Simulation summary

1. Sc₄MnRh₅ in P4/mmm, tetragonal: r²SCAN Mn magnetic moment 4.07 μ_B
2. NiGePoO in P4/nmm, tetragonal: r²SCAN+rVV10 Ni magnetic moment 0.22 μ_B
3. Fe₂NiPd₆ in Fmmm, orthorhombic: r²SCAN Fe magnetic moment 3.47 μ_B, Ni magnetic moment 0.91 μ_B
4. CuMnWO₆ in P4₂nm, tetragonal: r²SCAN+U Cu magnetic moment -0.74 μ_B, Mn magnetic moment 2.71 μ_B, W magnetic moment 0.07 μ_B
5. C₂H₄CuN₈O₂ in P1̄, triclinic: r²SCAN+rVV10 Cu magnetic moment 0.71 μ_B
6. Co4PdPt3 in C2/m: r²SCAN Pd magnetic moment 0.30 μ_B
7. Ca4MgZn in F-43m: r²SCAN Zn magnetic moment 0.05 μ_B
8. VCrAl in I4mm, tetragonal: r²SCAN V magnetic moment 1.78 μ_B, Cr magnetic moment -2.07 μ_B, Al magnetic moment 0.05 μ_B